DFT results

According to rev-vdW-DF2, the reaction MoH2Cp2* + H* → MoHCp2* + H2* on Si-terminated tetragonal MoSi2(112) precovered with 7.3 H per nm² (slab cell with a surface area of 1.65 nm²) has a Mo-H bond length in the transition state (breaking bond) of 2.11 Å, a hydrogen–hydrogen distance in the transition state (bond being made) of 0.89 Å, a ν‡ (magnitude of the imaginary frequency, fixed slab) of 182 cm^-1, a transition-state net Bader charge of the adsorbate of 0.21 e and a zero-point energy contribution to the forward activation barrier of -0.05 eV.